DFT results

compound & system & method & remark & bond cleavage energy at 0 K [eV] \\
\hline
gas-phase dissociation Nb(NtBu)(NEt2) → Nb(NEt2) + NtBu & - & PBE0-D3(BJ)//ωB97X-D3(BJ) & not checked against measurements; a ground state's spin is unsure & 4.92 \\
bond scission in a free Y(NH$_{2}$) molecule yielding Y and NH$_{2}$ & - & r2SCAN-D4//ωB97X-D3(BJ) & not checked against measurements; an atom's spin-orbit lowering may be too small & 3.92 \\
PO(OH) → P(OH) + O (gas phase) & - & CCSD(T)//ωB97X-D3(BJ) & not checked against measurements & 7.08 \\
Se(CF$_{3}$)Cl → Se(CF$_{3}$) + Cl (gas phase) & - & PBE0-D3(BJ)//ωB97X-D3(BJ) & not checked against measurements & 2.63 \\
AuH → Au + H (gas phase) & - & ωB97M-V//ωB97X-D3(BJ) & not checked against measurements & 2.95 \\
the gas-phase dissociation Ta(NtBu)(NEtMe)3 → Ta(NtBu)(NEtMe)2 + NEtMe & - & ωB97M-V//ωB97X-D3(BJ) & not checked against measurements & 4.00 \\
gas-phase dissociation Nb(NtBu)F → NbF + NtBu & - & PBE0-D3(BJ)//ωB97X-D3(BJ) & not checked against measurements & 5.20 \\
the gas-phase dissociation SnH3(SiMe3) → SnH3 + SiMe3 & - & PBE0-D3(BJ)//ωB97X-D3(BJ) & not checked against measurements & 2.88 \\
the gas-phase dissociation SiCl3(OiPr) → SiCl3 + OiPr & - & PBE0-D3(BJ)//ωB97X-D3(BJ) & not checked against measurements & 4.82 \\
the gas-phase dissociation CFI2 → CI2 + F & - & PBE0-D3(BJ)//ωB97X-D3(BJ) & not checked against measurements & 4.43 \\
CHF$_{2}$CF$_{2}$CH$_{2}$F → CHF$_{2}$CF$_{2}$CH$_{2}$ + F (gas phase) & parent molecule: 1,1,2,2,3-pentafluoropropane & r2SCAN-D4//ωB97X-D3(BJ) & not checked against measurements & 4.49 \\
gas-phase dissociation SnCp(OH) → Sn(OH) + Cp & - & PBE0-D3(BJ)//ωB97X-D3(BJ) & not checked against measurements & 2.66 \\